Computed values

Q: What does DFT (LDA) give for AuSr₈N₄ (R3̄m) (remark: doubtful: it includes the strain energy of another functional's geometry)?
A: The formation energy is -0.94 eV/atom.

Q: What does DFT (LDA) give for ZnPbMg₂Te₄ (Pm) (remark: doubtful: it includes the strain energy of another functional's geometry)?
A: The formation energy is -0.48 eV/atom.